DFT results

crystal, case, functional, remark, result
Si(100)-(2×1) surface with one NH2 and one H per dimer (all NH2 on the same side of the dimer row), "etch step (*Si)2(*SiH)Si(NH2) + H2O(g) + H2O(g) → (*Si)2Si(NH2)(OH) + *SiH2 + H2O(g) (H2O breaking the Si-Si dimer bond, with a second H2O as the proton's relay), 1.18 nm² cell", r²SCAN+rVV10, -, "outward surface dipole change per cell from before to after the step, with any gas-phase product removed 0.06 e Å"
single-silanol-terminated (101) surface of α-cristobalite SiO2 with a hydroxyl density of 4.9 nm⁻², "etch step (*O)3Si(CF3) + HF(g) + H2O(g) → (*O)3SiF + CHF3(g) + H2O(g) (HF replacing CF3, with H2O as the proton's relay), 1.63 nm² cell", r²SCAN+rVV10, -, "outward surface dipole change per cell from before to after the step, with any gas-phase product removed 0.18 e Å"
clean Si0.5Ge0.5(100) p(2×2) with asymmetric dimers, "etch step (*Ge)2(*SiF)GeF → (*Ge)2GeF2 + *Si (F moving from its neighbour; once the site has reacted with 1 F2), 1.22 nm² cell", r²SCAN+rVV10, one random arrangement of the alloy, dipole change Δμ per cell along the outward surface normal (TS minus starting surface) -0.04 e Å; Hirshfeld charge on the reacting Si atom at the transition state 0.13 e; Hirshfeld charge on the reacting Ge atom at the transition state 0.25 e; Hirshfeld charge on the reacting F atom at the transition state -0.26 e; change in the slab's outward dipole per simulation cell from the unreacted surface to the products before desorption -0.06 e Å